Formula, Space group, Method, Result
monoclinic NaLi₂FeCO₇P, P2₁, r²SCAN+U, field gradient Vzz (Na) 1.12 ×10²¹ V/m²; field gradient's asymmetry (Na) 0.99; quadrupole coupling size (Na) 2.82 MHz; highest NQR line (Na) 1.63 MHz; field gradient Vzz (Fe) 15.5 ×10²¹ V/m²; field gradient's asymmetry (Fe) 0.57
rhombohedral Sn₃EuCs₄Se₉, R3, r²SCAN+rVV10, field gradient Vzz (Eu) -1.77 ×10²¹ V/m²; field gradient's asymmetry (Eu) 0.00; quadrupole coupling size (Eu) 38.6 MHz; highest NQR line (Eu) 11.6 MHz; field gradient Vzz (Sn) 9.42 ×10²¹ V/m²; field gradient's asymmetry (Sn) 0.84
SmMn4Al8, I4/mmm, r²SCAN, field gradient Vzz (Mn) -3.10 ×10²¹ V/m²; field gradient's asymmetry (Mn) 0.54; quadrupole coupling size (Mn) 24.7 MHz; highest NQR line (Mn) 7.06 MHz
orthorhombic ZnBaSb₂, Pnma, r²SCAN+rVV10, field gradient Vzz (Ba) -0.99 ×10²¹ V/m²; field gradient's asymmetry (Ba) 0.51; quadrupole coupling size (Ba) 5.63 MHz; highest NQR line (Ba) 2.94 MHz; field gradient Vzz (Zn) -1.19 ×10²¹ V/m²; field gradient's asymmetry (Zn) 0.68
orthorhombic Al₂Sr₃Ge₂, Immm, r²SCAN, field gradient Vzz (Al) -1.20 ×10²¹ V/m²; field gradient's asymmetry (Al) 0.34; quadrupole coupling size (Al) 4.25 MHz; highest NQR line (Al) 1.25 MHz; field gradient Vzz (Ge) -1.66 ×10²¹ V/m²; field gradient's asymmetry (Ge) 0.13
monoclinic MnCuTlTeSe₂, P2₁/m, r²SCAN, field gradient Vzz (Tl) 5.58 ×10²¹ V/m²; field gradient's asymmetry (Tl) 0.38; field gradient Vzz (Cu) 1.06 ×10²¹ V/m²; field gradient's asymmetry (Cu) 0.48; quadrupole coupling size (Cu) 5.66 MHz; highest NQR line (Cu) 2.94 MHz
La2AuGaSe5, Cmc21, r²SCAN+rVV10, field gradient Vzz (Ga) -4.07 ×10²¹ V/m²; field gradient's asymmetry (Ga) 0.85; quadrupole coupling size (Ga) 16.8 MHz; highest NQR line (Ga) 9.37 MHz
rhombohedral Zn₁₆MgCa₂, R3m, r²SCAN, field gradient Vzz (Mg) 0.00 ×10²¹ V/m²
hexagonal InTi₄SbN₂, P6̄m2, r²SCAN, field gradient Vzz (In) -25.2 ×10²¹ V/m²; field gradient's asymmetry (In) 0.00; quadrupole coupling size (In) 470 MHz; highest NQR line (In) 78.4 MHz; field gradient Vzz (Sb) -20.0 ×10²¹ V/m²; field gradient's asymmetry (Sb) 0.00
Ta3Co, Pm-3n, r²SCAN, field gradient Vzz (Ta) 26.7 ×10²¹ V/m²; field gradient's asymmetry (Ta) 0.02; quadrupole coupling size (Ta) 2043 MHz; highest NQR line (Ta) 438 MHz; field gradient Vzz (Co) -0.43 ×10²¹ V/m²; field gradient's asymmetry (Co) 0.66
RbLuCuTe3, Cmcm, r²SCAN+rVV10, field gradient Vzz (Rb) -1.82 ×10²¹ V/m²; field gradient's asymmetry (Rb) 0.87; quadrupole coupling size (Rb) 5.86 MHz; highest NQR line (Rb) 3.28 MHz; field gradient Vzz (Lu) -6.52 ×10²¹ V/m²; field gradient's asymmetry (Lu) 0.58
monoclinic GaBa₅I₅, C2/m, r²SCAN+rVV10, field gradient Vzz (Ga) 2.52 ×10²¹ V/m²; field gradient's asymmetry (Ga) 0.53; quadrupole coupling size (Ga) 10.4 MHz; highest NQR line (Ga) 5.45 MHz